triclinic Al2 Ca1 Cd2 Se6 [P1, #1] was studied in WC, where its cell volume per atom equals 28.0 Å³/atom.